Calculated properties

crystal, space group, functional, result
B1 C5 Cu6 N2, No. 156, r2SCAN+rVV10, mean atomic volume 8.7 Å³/atom
MgBe4O5, I-4, HSE06, computed Eg (direct) 8.11 eV
Hf1 O6 Sm1 Ta1, No. 19, HSE06, mean atomic volume 12.8 Å³/atom
Sn1 Te16 Zn15, No. 217, r2SCAN+rVV10, net magnetization 0.00 Bohr magnetons per atom